Experiment gives PbF2 (phase not stated) a density of 8.24 g/cm³ (298 K) and a cohesive energy of 3.51 eV per atom (heats of formation).
Task: estimate the r²SCAN+rVV10 result for lead fluoride in P6$_3$/mmc.
Answer: density 9.31 g/cm³, energy relative to the most stable decomposition products 96 meV atom⁻¹ and cohesive energy per atom 4.09 eV/atom

Q: What does r²SCAN+rVV10 give for the rubidium samarium titanium selenide Rb$_2$SmTiSe$_4$ in R$\bar{3}$m?
A: The density is 4.96 g/cm³ and the energy relative to the most stable decomposition products is 59 meV atom⁻¹.

Q: What does DFT-PBE give for the lanthanum osmium phosphide LaOs$_2$P$_2$ in I4/mmm?
A: The density is 10.66 g/cm³, the energy relative to the most stable decomposition products is 22 meV atom⁻¹, the cohesive energy per atom is 6.38 eV/atom and the density of states at the Fermi level is 0.59 per eV per atom.

Task: estimate the DFT-r2SCAN result for the lithium scandium sulfide LiScS$_2$ in P2/m.
Answer: density 2.70 g/cm³, energy relative to the most stable decomposition products 15 meV atom⁻¹ and cohesive energy per atom 4.89 eV/atom

Task: estimate the r²SCAN+rVV10 result for the beryllium nickel chloride BeNiCl in P4/nmm.
Answer: density 3.29 g/cm³, cohesive energy per atom 3.67 eV/atom and density of states at the Fermi level 0.423 per eV per atom

Task: estimate the DFT-r2SCAN result for the lanthanum iridium boride LaIr$_3$B$_2$ in P6/mmm.
Answer: density 14.70 g/cm³, energy relative to the most stable decomposition products 41 meV atom⁻¹, cohesive energy per atom 6.99 eV/atom and density of states at the Fermi level 0.31 per eV per atom

Task: estimate the DFT-r2SCAN result for CsThPS in Pnma.
Answer: density 5.43 g/cm³ and cohesive energy per atom 4.87 eV/atom

Task: estimate the DFT-r2SCAN result for the europium zirconium sulfide EuZr$_4$S$_5$ in P$\bar{6}$m2.
Answer: density 5.95 g/cm³, energy relative to the most stable decomposition products 89 meV atom⁻¹, cohesive energy per atom 5.86 eV/atom and density of states at the Fermi level 0.17 per eV per atom

Task: estimate the DFT-r2SCAN result for the copper tantalum niobium oxide Cu$_2$TaNbO$_6$ in R$\bar{3}$.
Answer: density 7.49 g/cm³, energy relative to the most stable decomposition products 80 meV atom⁻¹ and cohesive energy per atom 6.09 eV/atom

Task: estimate the DFT-r2SCAN result for SrCoOS in P63mc.
Answer: density 4.37 g/cm³, energy relative to the most stable decomposition products 9 meV atom⁻¹ and cohesive energy per atom 4.90 eV/atom

Q: What does DFT-PBE give for Li6SeS2 in P-62m?
A: The density is 2.25 g/cm³, the energy relative to the most stable decomposition products is 71 meV atom⁻¹ and the cohesive energy per atom is 3.30 eV/atom.

Q: What does DFT-r2SCAN give for the Sr-Mg-Al compound SrMgAl in P$\bar{6}$2m?
A: The density is 2.65 g/cm³, the cohesive energy per atom is 2.49 eV/atom and the density of states at the Fermi level is 0.73 per eV per atom.

Q: What does r²SCAN+U give for the nickel manganese actinium oxide NiMnAc$_2$O$_6$ in R$\bar{3}$?
A: The density is 9.07 g/cm³ and the energy relative to the most stable decomposition products is -48 meV atom⁻¹.

Q: What does DFT-r2SCAN give for Cs$_2$CuCoS$_2$Cl in Cccm?
A: The density is 4.52 g/cm³, the energy relative to the most stable decomposition products is 1 meV atom⁻¹ and the cohesive energy per atom is 3.64 eV/atom.

Q: What does DFT-r2SCAN give for the holmium gold antimonide Ho$_3$Au$_4$Sb$_4$ in I$\bar{4}$2m?
A: The density is 10.28 g/cm³, the energy relative to the most stable decomposition products is 51 meV atom⁻¹ and the density of states at the Fermi level is 0.29 per eV per atom.

Task: estimate the DFT-r2SCAN result for Li3Ag2 in Immm (no spin).
Answer: density 4.88 g/cm³, cohesive energy per atom 2.24 eV/atom and density of states at the Fermi level 0.308 per eV per atom

Q: What does DFT-PBE give for GdPd7Si in F-43m?
A: The density is 10.08 g/cm³, the energy relative to the most stable decomposition products is 121 meV atom⁻¹, the cohesive energy per atom is 4.33 eV/atom and the density of states at the Fermi level is 0.48 per eV per atom.

Task: estimate the r²SCAN+rVV10 result for BaSnGe$_3$O$_9$ in P$\bar{6}$c2.
Answer: density 4.84 g/cm³, energy relative to the most stable decomposition products 24 meV atom⁻¹ and cohesive energy per atom 5.24 eV/atom

In experiments on Ag2CdGeS4 (Pmn21), the density is 4.8334 g/cm³ (orthorhombic, Pmn2_1, X-ray density).
Task: estimate the DFT-r2SCAN result for wurtz-stannite Ag$_2$CdGeS$_4$.
Answer: density 4.77 g/cm³, energy relative to the most stable decomposition products -10 meV atom⁻¹ and cohesive energy per atom 3.26 eV/atom

Q: What does DFT-PBE give for ZrCuSiP in P4/nmm?
A: The density is 5.79 g/cm³, the energy relative to the most stable decomposition products is -4 meV atom⁻¹, the cohesive energy per atom is 5.18 eV/atom and the density of states at the Fermi level is 0.15 per eV per atom.

Q: What does DFT-r2SCAN give for the potassium iron nickel phosphide KFeNiP$_2$ in P4/nmm?
A: The density is 3.76 g/cm³, the energy relative to the most stable decomposition products is 16 meV atom⁻¹, the cohesive energy per atom is 3.91 eV/atom and the density of states at the Fermi level is 0.45 per eV per atom.

Task: estimate the PBE+U result for the barium manganese rhenium oxide Ba$_2$MnReO$_6$ in R$\bar{3}$m.
Answer: density 6.88 g/cm³ and density of states at the Fermi level 0.30 per eV per atom

Task: estimate the DFT-PBE result for the Sr-Mg-Pd compound SrMgPd in Pnma.
Answer: density 4.76 g/cm³, energy relative to the most stable decomposition products -24 meV atom⁻¹, cohesive energy per atom 2.83 eV/atom and density of states at the Fermi level 0.41 per eV per atom

Q: What does r²SCAN+rVV10 give for Si$_2$O$_3$Cl$_2$ in P321?
A: The density is 1.80 g/cm³, the energy relative to the most stable decomposition products is 36 meV atom⁻¹ and the cohesive energy per atom is 5.44 eV/atom.

Q: What does DFT-PBE give for NaSnO(AsO$_4$) in C2/c?
A: The density is 4.62 g/cm³, the energy relative to the most stable decomposition products is -29 meV atom⁻¹ and the cohesive energy per atom is 4.40 eV/atom.

Q: What does DFT-r2SCAN give for Ni2FeSe4 in I-42m?
A: The density is 5.25 g/cm³, the energy relative to the most stable decomposition products is 120 meV atom⁻¹, the cohesive energy per atom is 3.70 eV/atom and the density of states at the Fermi level is 0.52 per eV per atom.

Q: What does DFT-r2SCAN give for Si$_3$P$_5$H$_7$ in P1?
A: The density is 1.46 g/cm³ and the cohesive energy per atom is 3.21 eV/atom.

Task: estimate the DFT-r2SCAN result for the Sc-Ti-Al compound ScTi$_4$Al$_8$ in C2/m.
Answer: density 3.47 g/cm³, energy relative to the most stable decomposition products 134 meV atom⁻¹, cohesive energy per atom 4.30 eV/atom and density of states at the Fermi level 0.46 per eV per atom

Q: What does r²SCAN+rVV10 give for the lead platinum iodide PbPt$_2$I$_6$ in P$\bar{1}$?
A: The density is 6.83 g/cm³ and the cohesive energy per atom is 2.93 eV/atom.

Q: What does DFT-r2SCAN give for the ytterbium iron silicide YbFe$_2$Si$_2$ in I4/mmm?
A: The density is 7.41 g/cm³, the energy relative to the most stable decomposition products is -40 meV atom⁻¹, the cohesive energy per atom is 4.62 eV/atom and the density of states at the Fermi level is 0.87 per eV per atom.

Q: What does DFT-r2SCAN give for the strontium europium selenide SrEuSe$_2$ in P6$_3$mc?
A: The density is 5.46 g/cm³, the energy relative to the most stable decomposition products is 60 meV atom⁻¹ and the cohesive energy per atom is 4.55 eV/atom.

Task: estimate the DFT-PBE result for chromium borate in C2/c.
Answer: density 4.51 g/cm³, energy relative to the most stable decomposition products 48 meV atom⁻¹ and cohesive energy per atom 6.07 eV/atom